First-principles data

| Formula | Symmetry | System | Functional | Remark | Result |
|---|---|---|---|---|---|
| tetragonal CdZnGe2P4 | I-4 | H interstitial | HSE06 hybrid DFT | - | (-/+) level relative to the valence band maximum 1.39 eV; (-/+) level's depth below the conduction band minimum 0.46 eV |
| hexagonal chromium disilicide | - | P substituting for Si | r2SCAN with HSE06 band edges | further charges may be stable | (0/+) level relative to the valence band maximum 1.37 eV; (0/+) level's depth below the conduction band minimum 0.00 eV |
| Cu2CdSiSe4 | Pmn21 | Cu on Cd's site | r2SCAN with HSE06 band edges | - | (-/0) level relative to the valence band maximum 0.07 eV; (-/0) level's depth below the conduction band minimum 1.50 eV |
| high-temperature monoclinic bismuth phosphate | - | Bi monovacancy | HSE06 hybrid DFT | further charges may be stable | (-/+) level relative to the valence band maximum 1.01 eV; (-/+) level's depth below the conduction band minimum 4.28 eV; (3-/-) level relative to the valence band maximum 1.58 eV; (3-/-) level's depth below the conduction band minimum 3.71 eV |